Computed values

An Al atom (bonded to 3 C, and to F of the surface) of intact adsorbed AlMe3 on AlN(0001) with 0.75 F per top-layer Al atom (θ = 1.00 nm⁻²) was studied in PBEsol ΔSCF on r2SCAN+rVV10 geometries (remark: its lab check passed, but had no case like this; the slab has an unscreened polarization field; the slab's own field lowers the top's lines by roughly 0.55 eV against the substrate's; its calibration, in a metal, may not carry over; a bond of the surface opens), where its Al 2p3/2 core ionization energy (relative to the vacuum level of the surface with no adsorbate, calibrated using one experimental peak) equals 80.61 eV.

An O atom (bonded to 2 Ga and 1 Zn; 2.98 Å from the defect) at an O vacancy with one H 3.6 Å away (charge -1; as H on metal; the missing O was bonded to 1 Ga and 3 Zn; the metals nearest to the vacant site are Zn at 1.2 Å, Ga at 1.6 Å, Zn at 2.4 Å, Ga at 3.0 Å and Ga at 3.5 Å) in amorphous In-Ga-Zn-O (In:Ga:Zn = 1:3:2) was studied in HSE06 on r2SCAN geometries (remark: such values missed their lab check; a learned potential made the glass; metals trap two of the electrons, and in HSE06 such forms are almost never as stable as charge +1), where its ¹⁷O quadrupolar coupling constant C_Q equals 4.10 MHz.

Within RPBE ΔSCF on r2SCAN+rVV10 geometries, an N atom (in C8H24N4Ta; bonded to 2 C and Ta) of reacted Ta(NMe2)5 (split into C8H24N4Ta (on W) and C2H6N (on W)) on bare W(110) (coverage 0.88 per nm²) (remark: not checked against measurements; other products may be lower; the hole is probably overscreened in this small cell; a charge-transfer final state, so the main line may lie higher) is found to have a core-level N 1s binding-energy shift (relative to N bonded to 2 C and Ta in gaseous Ta(NMe2)5, a mean over 5 such atoms, after adding the adsorbate-free surface's work function) of -0.07 eV.

Within PBEsol ΔSCF on r2SCAN+rVV10 geometries, a Cl atom (bonded to 3 Ir of the surface) of reacted MoOCl4 (split into Cl3MoO (on Ir and O) and Cl (on Ir)) on Ir(111) surface with a 1/4 ML (2×2) oxygen overlayer in fcc hollow sites (θ = 0.98 nm⁻²) (remark: not checked against measurements; other products may be lower) is found to have a ΔBE(Cl 2p3/2) vs. Cl bonded to Mo in MoOCl4(g) (adsorbate-free surface work function Φ added) of -1.41 eV.

grain boundary diffusion of O along the Σ5 (210)[001] symmetric tilt grain boundary in fcc Ag was studied in PBEsol (remark: the same calculation in r2SCAN missed its lab check), where its interstitial O E_m ∥ [001] equals 0.25 eV and its interstitial O E_m ∥ [1-20] equals 0.33 eV.

Within transition-state theory on rev-vdW-DF2//r2SCAN+rVV10, the reaction S-H* + InMe3 → S-InMe2* + CH4 (first ligand exchange) on Ge(100)-(2×1), with one SH and one H on each dimer, and every SH on the same side of the row (1.28 nm² cell) (remark: r2SCAN+rVV10 missed its lab check on barriers) is found to have a log k (base 10, s⁻¹) referenced to the adsorbed state, T = 300 °C of 7.9 and a log k (base 10, s⁻¹) referenced to the adsorbed state, T = 400 °C of 8.6.

Within r²SCAN, an O atom (bonded to 3 Ga; 2.94 Å from the defect) at an O vacancy (charge 0; the missing O was bonded to 3 Ga; nearest metals Ga at 1.6 Å, Ga at 1.7 Å, Ga at 1.8 Å, Ga at 3.2 Å and Ga at 3.4 Å) in a-Ga2O3 (remark: not checked against measurements; a learned potential made the glass; with the core hole its sign may differ) is found to have an initial-state ΔBE(O 1s) vs. the O mean in the defect-free film of -0.29 eV and an O 1s binding energy shift in the initial-state approximation, relative to the same atom without the defect of 0.04 eV.

near-interface V_O, SiO2 on the polar faces of Al0.25Ga0.75N (1.4 Å into the amorphous SiO2 from interface 1, the metal face, (0001), of Al0.25Ga0.75N against SiO2, total charge +1, reaction: H in the O vacancy → the vacancy + H on a nearby anion) was studied in r2SCAN + transition-state theory with a kT/h prefactor (remark: one path at one site in one model; not checked against measurements), where its log10 k_f (k_f in s⁻¹, ZPE-corrected) at 125 °C equals -22.7 and its log10 k_f (k_f in s⁻¹, ZPE-corrected) at 400 °C equals -7.9.

C on S's site next to Cl on S's site in 2H-MoS2 (P63/mmc) (2H polytype, at the measured lattice, charge 0, C3v symmetry, local vibrational mode: the 2nd highest of 2) was studied in HSE06, where its ω_harm equals 601 cm⁻¹.

Within r2SCAN with semicore states, a Ga atom (bonded to 5 O at 1.87 to 1.99 Å) in amorphous In-Ga oxide (In:Ga = 1:5) (defect-free, quenched sample 4) (remark: such values missed their lab check; a learned potential made the glass) is found to have a ⁷¹Ga quadrupolar coupling constant C_Q of 10.1 MHz.

gaseous TaF4(NiPr2)⁺ (doublet, cation of: (diisopropylamido)tetrafluorotantalum) was studied in ωB97X-D3(BJ) (remark: the ion is at best metastable), where its highest Hirshfeld atomic spin density on any F atom equals 0.02 and its Hirshfeld spin population of the diisopropylamide ligand equals 0.94.

Within r2SCAN+rVV10//rev-vdW-DF2, N2H4* → 2 NH2* on O-precovered Ru(0001) (5.9 O/nm²) (supercell area of 1.02 nm²) (remark: the same calculation in rev-vdW-DF2 missed its lab check on clean surfaces' barriers; any barrier to entering the layer is left out) is found to have an energy of the activated complex relative to the reactant in the gas phase of -1.48 eV.

a shorted capacitor of wurtzite Al0.67Sc0.33N (0001) on Mo(110) and under Ru(0001) (8 cation planes thick, ordered alloy with zigzag chains of the rarer cation, bcc Mo and hcp Ru strained to fit the film, abrupt single-domain model, at the top electrode) was studied in PBEsol with a finer k-mesh on r2SCAN+rVV10 geometries (remark: the same calculation in r2SCAN+rVV10 missed its lab check; includes any change in the interface's bonding), where its switching-induced shift of the electron injection barrier (P away from minus toward the electrode) equals -0.07 eV.

Within PBEsol on rescaled r2SCAN geometries, interstitial chlorine (Cl_i) in hexagonal TaN (P-6m2) (most stable configuration, Cl on the site of a displaced N atom, 6 Ta and 4 N neighboring Cl, host N left off lattice positions, relative to Cl2 gas) (remark: not checked against measurements; the small cell strains the interstitial, raising its energy) is found to have a heat of solution without zero-point correction of 8.89 eV and a ΔE_sol (with r2SCAN ZPE correction) of 8.95 eV.

The W-O pair (W on Al's site and interstitial O) in CuAl2 (I4/mcm) (θ phase structure, 96-site supercell) was studied in r²SCAN (remark: not checked against measurements; the interaction reaches far, so further shells and periodic images may matter; only an order of magnitude, with no vibrational entropy), where its common logarithm of the equilibrium pair formation constant at 100 °C (pairs over the product of unbound solutes, each normalised per host atom, at infinite dilution) equals 3.6 and its common logarithm of the equilibrium pair formation constant at 400 °C (pairs over the product of unbound solutes, each normalised per host atom, at infinite dilution) equals 2.4.

2H-WSe2 (P63/mmc) with 12.5% of the W atoms replaced by V (2.0×10²¹ cm⁻³) (layered bulk, neutral dopants in a periodic supercell, undoped r2SCAN+rVV10 lattice parameters, without SOC) was studied in LAK on r2SCAN+rVV10 geometries (remark: not checked against measurements), where its band centre of the minority-spin V d states in the conduction band above the VBM equals 2.00 eV, its lower band edge of the minority-spin V d states inside the conduction band, above E_V equals 1.46 eV, its highest energy of the minority-spin V d-like states in the conduction band above the top of the valence band equals 2.73 eV, its occupancy of the minority-spin V d resonance in the conduction band equals 0.0 % and its V weight of the minority-spin V d level in the CB equals 42 %.